Formula  Case  Functional  Remark  Theoretical mean energy of the third-lowest majority-spin V d level in the gap (above the valence band edge) [eV]  Theoretical bottom of the third-lowest majority-spin V d level in the gap (above the valence band edge) [eV]  Theoretical top of the third-lowest majority-spin V d level in the gap (above the valence band edge) [eV]  Filling of the third-lowest majority-spin V d level in the gap [%]  Share on V of the third-lowest majority-spin V d level in the gap [%]
β-Ga2O3 (C2/m) with V on 1.67% of the Ga sites (6.3×10²⁰ cm⁻³)  periodic array of neutral dopants, site beside 6 O, at the undoped r2SCAN lattice, no spin-orbit coupling  TASK on r²SCAN geometries  not checked against measurements  3.47  3.47  3.47  0.0  89